Within r2SCAN meta-GGA, an O atom (bonded to 2 In and 1 Ga; 3.54 Å from the defect) at an O vacancy (charge 0; the missing O was bonded to 1 In and 2 Ga; nearest metals Ga at 2.0 Å, In at 2.0 Å, Ga at 2.7 Å, Ga at 3.2 Å and In at 3.5 Å) in amorphous In-Ga mixed oxide with a molar In-to-Ga ratio of 3:1 (remark: such values missed their lab check; a learned potential made the glass) is found to have a ¹⁷O quadrupole coupling C_Q (eQV_zz/h) of 5.18 MHz and an electric field gradient asymmetry parameter of 0.35.